{"formula": "SC16 GaAs", "sg": "Pa-3", "case": "Cl substituting for As, 1 in 16", "xc": "DFT (PBEsol)", "substitution energy [eV]": 0.08}